Computed values

Q: What does r2SCAN+SOC give for CuLuSb2 (space group P4/nmm)?
A: The density of electronic states g(E) within roughly 0.2 eV on either side of the Fermi level is 0.291 states/eV per atom.